First-principles data

Formula	Symmetry	Method	Remark	Formation energy per atom [eV/atom]
GeAs2STe3	R3m	r²SCAN	doubtful: it includes the strain energy of another functional's geometry	0.0